interstitial hydrogen in amorphous indium gallium oxide (In:Ga = 1:1), 180-atom sample no. 2 by HSE06 (relaxed in HSE06) (remark: a learned potential made the glass; the activation energy is too high, to judge by measurements; the highest saddle's energy is only estimated) -> effective long-range hopping barrier with the deepest site as energy zero, charge +1 1.37 eV
missing oxygen atom in amorphous In-Ga oxide with an In-to-Ga atomic ratio of 2:1, 180-atom sample no. 4 by r²SCAN (remark: a learned potential made the glass; not checked against measurements) -> effective long-range hopping barrier with the deepest site as energy zero, charge +2 1.45 eV
oxygen vacancy in amorphous In–Ga–Zn–O (In:Ga:Zn = 10:1:1), mean over samples by r²SCAN (remark: a learned potential made the glass; not checked against measurements) -> effective long-range hopping barrier with the deepest site as energy zero, charge +2 1.23 eV
interstitial hydrogen in amorphous gallium zinc oxide (Ga:Zn = 1:5), 150-atom sample no. 2 by HSE06 (relaxed in HSE06) (remark: a learned potential made the glass; the activation energy is too high, to judge by measurements) -> effective long-range hopping barrier with the deepest site as energy zero, charge +1 1.35 eV